Calculated properties

crystal; symmetry; theory; enthalpy of formation [eV atom⁻¹]
Ni3Ag6In2; C2/m; PBEsol; 0.1
Zn4Cu4Pd4Ti2ZrHf; I-42m; PET-OMat-S (machine-learned potential); -0.4
Rb2UF6 (rubidium hexafluorouranate(IV)); P-62m; BEEF-vdW; -3.5
Sn3Nb2Te10; P-3m1; BEEF-vdW; -0.1